rev-vdW-DF2//r2SCAN+rVV10 gives the etch step (*O)3SiF + Cl2(g) → (*O)2SiClF + *OCl (Cl2 breaking the Si-O back bond) on amorphous SiO2 slab terminated with OH at an areal density of 4.1 nm⁻² (central Si with r(Si–F) = 1.58 Å and r(Si–O) = 1.60, 1.61, 1.63 Å before reaction, scissile bond 1.63 Å, A_cell = 1.45 nm²) (remark: not checked against measurements; one patch of a glass that a learned potential made; one site of one small amorphous model; the reference surface relaxed to a lower form; the surface is metastable, as it has a lower form) an adsorption energy of the pre-reaction complex (negative if exothermic) of -0.41 eV, a reaction energy from separated reactants to product of 0.58 eV and a reaction energy from separated reactants to product at the most favorable site found of 0.09 eV.
HSE06-D3(BJ)//r2SCAN+rVV10 predicts that the etch step (*Si)Si(OH)3 + H2O(g) → *SiH + Si(OH)4(g) (H2O breaking the last Si-Si back bond; once the site has reacted with 2 H2O) on Si(100)-(2×1), with one H on each dimer atom (1.18 nm² cell) (remark: not checked against measurements) has an adsorption energy of the unreacted molecule (negative = exothermic) of -0.42 eV, a reaction energy from the separated reactants to the separated products of -0.88 eV, an energy of the adsorbed product state with respect to the separated reactants of -1.33 eV and a ΔE_des of the gaseous product of 0.44 eV.